Compound	Space group	Method	Remark	Result	expt.
CdNa<sub>2</sub>Si	P6<sub>3</sub>/mmc	r2SCAN meta-GGA	-	calculated density 3.12 g cm⁻³; E<sub>coh</sub> per atom 1.98 eV per atom; density of states at the Fermi level 0.204 per eV per atom	-
I<sub>2</sub>Pb	Pa-3	HSE06 hybrid DFT	-	computed E<sub>g</sub>^dir 2.86 eV	I2Pb (P-3m1): band gap 2.3 eV
CoO<sub>6</sub>SrTe	P312	r2SCAN+U	the magnetic order is undecided	magnetic moment 0.0 μB/atom	-
La2C3	I-43d	DFT (PBE)	-	magnetic moment 0.0 μB/atom	-